DFT results

r2SCAN run on AlCu2La8 (C2/m, #12) finished: unscreened plasma frequency = 2.59 eV, root mean square (RMS) electron velocity on the Fermi surface = 3.23 ×10⁵ m/s, electrical resistivity times electron MFP = 24.8 ×10⁻¹⁶ Ω m², lowest free-carrier plasma energy = 2.28 eV, maximum plasma energy ħω_p = 2.88 eV, resistivity × MFP along the best axis = 19.4 ×10⁻¹⁶ Ω m²
r2SCAN run on Mg6PtIn3 (Pnnm) finished: unscreened plasma frequency = 4.91 eV, root mean square (RMS) electron velocity on the Fermi surface = 7.75 ×10⁵ m/s, electrical resistivity times electron MFP = 16.7 ×10⁻¹⁶ Ω m², lowest free-carrier plasma energy = 4.40 eV, maximum plasma energy ħω_p = 5.66 eV, resistivity × MFP along the best axis = 12.7 ×10⁻¹⁶ Ω m²
r2SCAN run on La2Ni2Sb (P4/mbm, #127) finished: unscreened plasma frequency = 3.10 eV, root mean square (RMS) electron velocity on the Fermi surface = 3.34 ×10⁵ m/s, electrical resistivity times electron MFP = 18.4 ×10⁻¹⁶ Ω m², lowest free-carrier plasma energy = 2.53 eV, maximum plasma energy ħω_p = 3.35 eV, resistivity × MFP along the best axis = 15.2 ×10⁻¹⁶ Ω m²
r2SCAN+rVV10 run on Ca3Cu2Ge2P4 (P-3m1, #164) finished: unscreened plasma frequency = 1.05 eV, root mean square (RMS) electron velocity on the Fermi surface = 3.02 ×10⁵ m/s, electrical resistivity times electron MFP = 147 ×10⁻¹⁶ Ω m², lowest free-carrier plasma energy = 0.55 eV, maximum plasma energy ħω_p = 1.23 eV, resistivity × MFP along the best axis = 114 ×10⁻¹⁶ Ω m²
r2SCAN+rVV10 run on AsSr3 (R-3m, #166) finished: unscreened plasma frequency = 1.89 eV, root mean square (RMS) electron velocity on the Fermi surface = 3.69 ×10⁵ m/s, electrical resistivity times electron MFP = 53.1 ×10⁻¹⁶ Ω m², lowest free-carrier plasma energy = 1.20 eV, maximum plasma energy ħω_p = 2.15 eV, resistivity × MFP along the best axis = 40.9 ×10⁻¹⁶ Ω m²
r2SCAN run on CoMgPtSc (F-43m, #216) finished: unscreened plasma frequency = 2.72 eV, root mean square (RMS) electron velocity on the Fermi surface = 3.66 ×10⁵ m/s, electrical resistivity times electron MFP = 26.0 ×10⁻¹⁶ Ω m²
r2SCAN+rVV10 run on BiRhS2 (P3m1, #156) finished: unscreened plasma frequency = 4.44 eV, root mean square (RMS) electron velocity on the Fermi surface = 9.77 ×10⁵ m/s, electrical resistivity times electron MFP = 24.9 ×10⁻¹⁶ Ω m², lowest free-carrier plasma energy = 1.26 eV, maximum plasma energy ħω_p = 5.36 eV, resistivity × MFP along the best axis = 17.2 ×10⁻¹⁶ Ω m²
r2SCAN run on MnPTa (Pnma, #62) finished: unscreened plasma frequency = 3.13 eV, root mean square (RMS) electron velocity on the Fermi surface = 3.19 ×10⁵ m/s, electrical resistivity times electron MFP = 17.3 ×10⁻¹⁶ Ω m², lowest free-carrier plasma energy = 3.08 eV, maximum plasma energy ħω_p = 3.21 eV, resistivity × MFP along the best axis = 16.0 ×10⁻¹⁶ Ω m²
r2SCAN run on Ba2Cu3HoO7 (Pmmm, #47) finished: unscreened plasma frequency = 2.17 eV, root mean square (RMS) electron velocity on the Fermi surface = 3.52 ×10⁵ m/s, electrical resistivity times electron MFP = 38.9 ×10⁻¹⁶ Ω m², lowest free-carrier plasma energy = 0.64 eV, maximum plasma energy ħω_p = 3.24 eV, resistivity × MFP along the best axis = 18.9 ×10⁻¹⁶ Ω m²
r2SCAN run on Ga3U (Pm-3m, #221) finished: unscreened plasma frequency = 5.16 eV, root mean square (RMS) electron velocity on the Fermi surface = 6.80 ×10⁵ m/s, electrical resistivity times electron MFP = 13.5 ×10⁻¹⁶ Ω m²
r2SCAN run on ScSn6Sr3 (R-3c, #167) finished: unscreened plasma frequency = 2.12 eV, root mean square (RMS) electron velocity on the Fermi surface = 3.04 ×10⁵ m/s, electrical resistivity times electron MFP = 36.5 ×10⁻¹⁶ Ω m², lowest free-carrier plasma energy = 1.84 eV, maximum plasma energy ħω_p = 2.25 eV, resistivity × MFP along the best axis = 33.7 ×10⁻¹⁶ Ω m²
r2SCAN run on CuMoPt14 (P4/mmm, #123) finished: unscreened plasma frequency = 4.48 eV, root mean square (RMS) electron velocity on the Fermi surface = 3.11 ×10⁵ m/s, electrical resistivity times electron MFP = 8.87 ×10⁻¹⁶ Ω m², lowest free-carrier plasma energy = 3.52 eV, maximum plasma energy ħω_p = 4.89 eV, resistivity × MFP along the best axis = 7.92 ×10⁻¹⁶ Ω m²
r2SCAN run on BaGeSn3 (Cm, #8) finished: unscreened plasma frequency = 4.22 eV, root mean square (RMS) electron velocity on the Fermi surface = 7.57 ×10⁵ m/s, electrical resistivity times electron MFP = 22.7 ×10⁻¹⁶ Ω m², lowest free-carrier plasma energy = 2.79 eV, maximum plasma energy ħω_p = 4.98 eV, resistivity × MFP along the best axis = 16.8 ×10⁻¹⁶ Ω m²
r2SCAN run on Cu2Y2Zn15 (R-3m, #166) finished: unscreened plasma frequency = 4.13 eV, root mean square (RMS) electron velocity on the Fermi surface = 5.15 ×10⁵ m/s, electrical resistivity times electron MFP = 16.2 ×10⁻¹⁶ Ω m², lowest free-carrier plasma energy = 3.92 eV, maximum plasma energy ħω_p = 4.52 eV, resistivity × MFP along the best axis = 13.6 ×10⁻¹⁶ Ω m²
r2SCAN run on Cu6NiZn12 (R-3, #148) finished: unscreened plasma frequency = 5.71 eV, root mean square (RMS) electron velocity on the Fermi surface = 7.45 ×10⁵ m/s, electrical resistivity times electron MFP = 11.9 ×10⁻¹⁶ Ω m², lowest free-carrier plasma energy = 5.65 eV, maximum plasma energy ħω_p = 5.74 eV, resistivity × MFP along the best axis = 11.7 ×10⁻¹⁶ Ω m²
r2SCAN run on InPd8Sb2 (C2/m, #12) finished: unscreened plasma frequency = 4.52 eV, root mean square (RMS) electron velocity on the Fermi surface = 6.02 ×10⁵ m/s, electrical resistivity times electron MFP = 15.3 ×10⁻¹⁶ Ω m², lowest free-carrier plasma energy = 4.00 eV, maximum plasma energy ħω_p = 4.86 eV, resistivity × MFP along the best axis = 13.2 ×10⁻¹⁶ Ω m²